DFT results

According to PBE, CsInO2 [I-42d] has a magnetic moment per atom of 0.00 Bohr magnetons per atom. At the PBE level, ErPdIn [P-62m] (remark: 4f moments left out) shows a magnetic moment per atom of 0.00 Bohr magnetons per atom. At the r²SCAN+D3 level, MgVO4H2 [P21/c] shows a magnetic moment per atom of 0.12 Bohr magnetons per atom. According to r²SCAN, CaNi2Si3 [I4/mmm] has a magnetic moment per atom of 0.00 Bohr magnetons per atom. According to r²SCAN, AcRuO3 [Pm-3m] (remark: the magnetic order is undecided) has a magnetic moment per atom of 0.00 Bohr magnetons per atom. At the r²SCAN level, Na2Ni3(PO4)2(OH)2 [C2/m] shows a magnetic moment per atom of 0.00 Bohr magnetons per atom. According to HSEsol, BaCuScSe3 [P21/m] has a magnetic moment per atom of 0.00 Bohr magnetons per atom. According to r²SCAN, Na2FeAuAs2 [P-4m2] has a magnetic moment per atom of 0.00 Bohr magnetons per atom.